Calculated properties

CO* on Al-terminated NiAl(100)
functional: rev-vdW-DF2
vibrational zero-point energy change accompanying adsorption: 0.05 eV
net Bader charge of the adsorbate: -2.64 e
adsorption-induced work function shift Δφ for a surface area of 1.0 nm² per adsorbate: 0.11 eV
largest harmonic frequency of the adsorbed species: 838 cm-1